DFT results

Within HSE06, C16H12K2O6 (P21/c) is found to have a computed minimum direct band gap of 4.70 eV and a computed band gap with SOC of 4.70 eV.

N2 S3 Tm4 (C2/m) was studied in r2SCAN, where its formation energy from the elements equals -2.29 eV per atom.